DFT results

B2 AlRh (space group Pm-3m); optB88-vdW; calculated band-gap energy 0.00 eV